DFT results

formula & space group & method & remark & energy of mixing from Na3SI and Hg3SI in the Pm-3m structure [meV/atom] \\
\hline
Na₂HgSI & P4/mmm, No. 123 & PET-OMAD-S (machine-learned potential) & doubtful: the cell and its end members may not have kept one structure & -66.12 \\